Simulation summary

## Ca-Ni-Au-Ga compound Ca2NiAu3Ga4 (P-4m2)
MACE-MPA-0 (machine-learned potential) results
volume: 20.1 Å³/atom

## Ca4GeTeSe4 (I4/m)
PET-OMat-S (machine-learned potential) results
volume: 27.1 Å³/atom